First-principles data

[r2SCAN meta-GGA] Mg12PtIn3 (P4/mmm), substitutional mercury impurity at the indium site (HgIn) (site 2 of 2), 1 in 6: substitution energy = -0.15 eV
[r2SCAN meta-GGA] Ta2W5 (C2/m): volume = 16.4 Å³ per atom
[DFT (PBEsol)] SnGeC5Si (I-4): formation energy = 0.66 eV per atom
[DFT-LDA] Mg2Cd6S3Se5 (Cm), substitutional gold impurity at the magnesium site (AuMg) (site 1 of 2), 1 in 4 (remark: doubtful: the moment doesn't fit the electron count, so bands are partly filled on this k-mesh): net spin moment of the cell = 0.556 μB, largest spin moment on one atom = 0.126 μB
[PBEsol+DMFT] MnCoPt6 (P4/mmm), substitutional copper impurity at the cobalt site (CuCo), 1 in 4 (remark: not the ground state): largest lasting moment of a d shell in the paramagnet = 3.938 μB, largest instantaneous moment of a d shell = 4.044 μB
[r²SCAN-L] BaCaGa2Si2 (P63/mmc), neutral antisite gallium on the silicon sublattice (GaSi), 36-atom cell: density of states within about 0.4 eV of the Fermi level = 0.375 states/eV per atom
[SCAN+rVV10] SnGe3Te4 (Pm), neutral antisite tin on the tellurium sublattice (SnTe) (site 4 of 4), 32-atom cell, from the pure elements (remark: doubtful: it includes the strain energy of another functional's geometry): formation energy = 1.26 eV
[DFT (PBEsol)] Li2Ta2Se3S (P3m1), P substituting for Se (site 3 of 3), 1 in 12: substitution energy = 0.69 eV
[HSE06 hybrid DFT] MgPbS2 (R-3m): lattice constant a = 3.925 Å, lattice constant c = 19.74 Å, density = 5.591 g/cm³, mean distance to the nearest neighbour = 2.735 Å, shortest distance between two atoms = 2.664 Å
[HSE06 hybrid DFT] NiIn2Te4 (I-4), neutral antisite nickel on the indium sublattice (NiIn) (site 1 of 2), 35-atom cell, from the pure elements (remark: doubtful: it includes the strain energy of another functional's geometry): formation energy = 1.07 eV
[r2SCAN meta-GGA] Ga5As2Sb3 (Cm), neutral vacant gallium site (VGa) (site 2 of 5), 30-atom cell: density of states within about 0.4 eV of the Fermi level = 0.276 states/eV per atom
[EAM (force field)] Co3Al (P-6m2), (11-20) surface, 7.7 Å film: surface energy = 1.84 J/m²
[DFT (PBEsol)] LuCuO2 (R-3m) (remark: doubtful): hole mass (harmonic mean over directions) = 1.382 m_e
[vdW-DF3-opt2] Ba6O5F (C2/m): calculated band gap = 0.00 eV
[r²SCAN+SOC] Ba2CuO3 (Immm), substitutional platinum impurity at the copper site (PtCu), 1 in 5: density of states within about 0.4 eV of the Fermi level = 0.142 states/eV per atom
[r2SCAN meta-GGA] CaGa4O7 (C2/c), substitutional copper impurity at the gallium site (CuGa) (site 2 of 2), 1 in 8: net spin moment of the cell = 2 μB, largest spin moment on one atom = 0.975 μB
[r2SCAN meta-GGA] LiRuO3 (Pnma), (001) surface, 7.5 Å film: surface energy = 1.09 J/m²
[DFT (PBEsol)] La2PdCuGe2 (P-6m2), (11-20) surface, 4.3 Å film: density of states within about 0.2 eV of the Fermi level = 1.139 states/eV per atom
[DFT (PBEsol)] TaNb2Co9 (R-3m), (0001) surface, 18.5 Å film: surface energy = 2.92 J/m²
[BEEF-vdW] ScTaAu8 (P4/m): volume = 18.3 Å³ per atom
[r2SCAN meta-GGA] Ga3AlB3N7 (R3m): formation energy = -0.69 eV per atom
[r2SCAN meta-GGA] MnFe2Ni3 (P4/nmm) (remark: doubtful: it relaxed to a cell whose proportions differ from the given one's by over 8%): volume = 11.6 Å³ per atom
[HISS+SOC] TiGeTe4 (Cmc21), nanosheet, 1 layer: calculated band gap = 1.08 eV
[DFT-LDA] InSb4Te7 (P-3m1), neutral In-on-Sb antisite (site 1 of 2), 36-atom cell, from the pure elements (remark: doubtful: it includes the strain energy of another functional's geometry): formation energy = -0.44 eV
[DFT (PBEsol)] Pd3Au3Ag (P63/m) (remark: doubtful: the average over energy may be far from the value at the Fermi level itself, and can even change the other way): density of states within about 0.4 eV of the Fermi level = 0.780 states/eV per atom
[DFT (PBEsol)] Ag2SnBiTe4 (P2/m), neutral vacant tin site (VSn), 32-atom cell, from the pure elements: formation energy = 1.37 eV
[EAM (force field)] CoCu2Al4 (Cm): lowest optical phonon at the zone centre (negative if imaginary) = 91.35 cm⁻¹
[r2SCAN meta-GGA] Mg6NiO8 (Fm-3m) (remark: doubtful): hole mass (harmonic mean over directions) = 3.966 m_e
[DFT (PBEsol)] ScGe2 (Cmcm), (001) surface, 3.8 Å film: surface energy = 1.09 J/m²
[HSE06 hybrid DFT] Ga3As2Sb (P-4m2), Te substituting for Sb, 1 in 4: calculated widest gap near the Fermi level = 0.587 eV, calculated gap between filled and empty levels = 0.000 eV
[PET-MAD-S 1.6+D3(BJ) (machine-learned potential)] In3P2As (Pmm2), substitutional sulfur impurity at the arsenic site (SAs), 1 in 4: substitution energy = -0.53 eV
[r2SCAN meta-GGA] CuIn2PSe2 (I-4m2): lattice constant a = 4.147 Å, lattice constant c = 17.43 Å